Simulation summary

compound  system  theory  remark  ruthenium 3d5/2 electron binding energy below the Fermi level after calibration against a single experimental peak [eV]  binding energy offset of the ruthenium 3d5/2 photoemission peak from the substrate's own peak [eV]
adsorbate-free Ru(0001)  surface Ru atom (bonded to H and 9 Ru, and to Si of the adsorbate; 0.1 Å above the adsorbate-free surface's top heavy atom; one of 2 alike) beside the adsorbed product of the step SiH3(NiPr2) → SiH3* + NiPr2*, surface coverage 0.99 nm⁻²  RPBE ΔSCF on r2SCAN+rVV10 geometries  its lab check passed, but had no case like this; the product may have lower forms  279.81  -0.18